- Ca2Cu4ZnSi3 (P-4m2, #115), neutral antisite copper on the silicon sublattice (4-fold site), calculated in a cell of 30 atoms: N12 D(E) averaged from about 0.4 eV below to about 0.4 eV above E_F 0.420 states/eV per atom